Calculated properties

Task: estimate the DD-PBE0 on HSE06 geometries result for rhodium replacing zirconium in monoclinic zirconia (charge +2, spin 3/2, about C1 symmetry, nucleus: Zr with 7 O at 2.03 to 2.29 Å, 3.8 Å from the atom with the most spin) (remark: a lower, rearranged state exists).
Answer: ∫(ρ↑ − ρ↓) dV over the atom's Voronoi cell -0.013 electrons

Task: estimate the PBEsol on HSE06 geometries result for nickel replacing hafnium in zircon-type hafnium silicate (charge -1, spin 3/2, about Cs symmetry, nucleus: Ni with 6 O at 1.99 to 2.13 Å, part of the defect and with the most spin).
Answer: ∫(ρ↑ − ρ↓) dV over the atom's Voronoi cell 1.945 electrons

Q: What does DD-PBE0 on HSE06 geometries give for Sc on Hf's site next to Si on Hf's site in HfO2 (Pca21) (charge 0, spin 1/2, about C1 symmetry, nucleus: Sc with 7 O at 2.03 to 2.57 Å, part of the defect, 2.57 Å from the atom with the most spin) (remark: a lower, rearranged state exists; the electron may be partly the host's own)?
A: The ∫(ρ↑ − ρ↓) dV over the atom's Voronoi cell is -0.002 electrons.

Q: What does PBEsol on HSE06 geometries give for interstitial Mn in diamond-cubic Ge (Fd-3m) (at the measured lattice, charge +2, spin 5/2, about Td symmetry, nucleus: Mn with 10 Ge at 2.57 to 2.88 Å, part of the defect and with the most spin)?
A: The ∫(ρ↑ − ρ↓) dV over the atom's Voronoi cell is 3.812 electrons.

Task: estimate the PBEsol on HSE06 geometries result for an oxygen divacancy in zircon-type ZrSiO$_{4}$ (charge -1, spin 1/2, about C2 symmetry, nucleus: Si with 3 O at 1.68 to 1.69 Å, 3.32 Å from the atom with the most spin, mean of 2 alike) (remark: this charge is never the stable one).
Answer: ∫(ρ↑ − ρ↓) dV over the atom's Voronoi cell 0.021 electrons

Q: What does r²SCAN on HSE06 geometries give for cadmium replacing indium in bixbyite indium oxide (charge 0, spin 1/2, on the In site with 6 O at a mean 2.19 Å, about C2 symmetry, nucleus: In with 6 O at 2.13 to 2.24 Å, 2.24 Å from the atom with the most spin, mean of 2 alike)?
A: The ∫(ρ↑ − ρ↓) dV over the atom's Voronoi cell is -0.004 electrons.

Q: What does HSE06 give for Ca on Al's site next to Hf on Al's site in α-Al2O3 (R-3c) (charge -1, spin 1/2, about C3 symmetry, nucleus: Hf with 6 O at 2.06 to 2.13 Å, part of the defect and with the most spin)?
A: The ∫(ρ↑ − ρ↓) dV over the atom's Voronoi cell is 0.612 electrons, the spin-up minus spin-down s occupation in the atom's PAW sphere is 0.006 electrons, the local p-channel spin population (PAW-sphere projection) is 0.004 electrons and the d-orbital spin population in the atom's PAW sphere is 0.564 electrons.

Task: estimate the HSE06 result for the rhodium interstitial in β-silicon nitride (charge +1, spin 1, about S6 symmetry, nucleus: Si with 4 N at 1.72 to 1.76 Å, 3.47 Å from the atom with the most spin, mean of 6 alike).
Answer: ∫(ρ↑ − ρ↓) dV over the atom's Voronoi cell 0.002 electrons and d-orbital spin population in the atom's PAW sphere 0.001 electrons

Q: What does r²SCAN on HSE06 geometries give for palladium replacing titanium in rutile titanium dioxide (charge +2, spin 1, about Cs symmetry, nucleus: Pd with 6 O at 1.94 to 1.97 Å, part of the defect, 1.94 Å from the atom with the most spin) (remark: a lower, rearranged state exists)?
A: The ∫(ρ↑ − ρ↓) dV over the atom's Voronoi cell is 0.218 electrons.

Q: What does DD-PBE0 on HSE06 geometries give for a substitutional gold atom complexed with a substitutional tin atom in diamond cubic silicon (charge +1, spin 1, about C3v symmetry, nucleus: Si with 4 Si at 2.35 to 2.36 Å, 7.72 Å from the atom with the most spin, mean of 6 alike) (remark: the ground state is unsure)?
A: The ∫(ρ↑ − ρ↓) dV over the atom's Voronoi cell is 0.014 electrons.

Task: estimate the DD-PBE0 on HSE06 geometries result for vanadium (V, which isn't a vacancy) on Si's site in 4H-SiC (P63mc) (4H polytype, charge 0, spin 1/2, on the quasi-cubic site of Si, about Cs symmetry, nucleus: Si with 4 C at 1.88 to 1.90 Å, 3.13 Å from the atom with the most spin).
Answer: ∫(ρ↑ − ρ↓) dV over the atom's Voronoi cell 0.000 electrons

Q: What does HSE06 give for manganese replacing lanthanum in hexagonal lanthanum oxide (charge +2, spin 1, about C3v symmetry, nucleus: Mn with 4 O at 1.68 to 1.73 Å, part of the defect and with the most spin)?
A: The ∫(ρ↑ − ρ↓) dV over the atom's Voronoi cell is 1.846 electrons, the spin-up minus spin-down s occupation in the atom's PAW sphere is 0.009 electrons, the local p-channel spin population (PAW-sphere projection) is -0.005 electrons and the d-orbital spin population in the atom's PAW sphere is 1.823 electrons.

Q: What does HSE06 give for aluminum replacing tin complexed with aluminum replacing tin in rutile tin dioxide (charge 0, spin 1, about C1 symmetry, nucleus: Sn with 6 O at 2.02 to 2.26 Å, 4.86 Å from the atom with the most spin)?
A: The ∫(ρ↑ − ρ↓) dV over the atom's Voronoi cell is -0.006 electrons, the spin-up minus spin-down s occupation in the atom's PAW sphere is -0.003 electrons, the local p-channel spin population (PAW-sphere projection) is -0.005 electrons, the d-orbital spin population in the atom's PAW sphere is -0.002 electrons and the f-projected spin magnetization within the atom's PAW sphere is 0.001 electrons.

Task: estimate the DD-PBE0 on HSE06 geometries result for mercury replacing aluminum in wurtzite aluminum nitride (P6$_{3}$mc) (charge +1, spin 1, about Cs symmetry, nucleus: Hg with 4 N at 2.11 to 2.26 Å, part of the defect, 2.26 Å from the atom with the most spin).
Answer: ∫(ρ↑ − ρ↓) dV over the atom's Voronoi cell 0.175 electrons

Q: What does PBEsol on HSE06 geometries give for mercury replacing silicon in zincblende Si$_{0.5}$Ge$_{0.5}$ (an ordered alloy, charge +1, spin 3/2, about Td symmetry, nucleus: Ge with 4 Si at 2.40 Å, 6.08 Å from the atom with the most spin, mean of 12 alike) (remark: the ground state is unsure; probably depends on the cell's size; sensitive to the k-mesh)?
A: The ∫(ρ↑ − ρ↓) dV over the atom's Voronoi cell is 0.030 electrons.

Task: estimate the r²SCAN on HSE06 geometries result for Hf on Y's site next to interstitial H in cubic Y2O3 (Ia-3) (charge +1, spin 1/2, on the Y site with 6 O at a mean 2.28 Å, about C1 symmetry, nucleus: Hf with 6 O at 2.11 to 2.12 Å, part of the defect, 4.42 Å from the atom with the most spin) (remark: this charge is never the stable one).
Answer: ∫(ρ↑ − ρ↓) dV over the atom's Voronoi cell 0.001 electrons